formula; system; functional; remark; standard deviation of the formation energy over sites, charge state +1 [eV]
Cl_O defect in amorphous InGaZnO4 with a low mass density of 5.53 g cm⁻³; Fermi level at the CB minimum, reservoirs ½Cl2 and ½O2; HISS; "a learned potential made the glass; not checked against measurements"; 0.57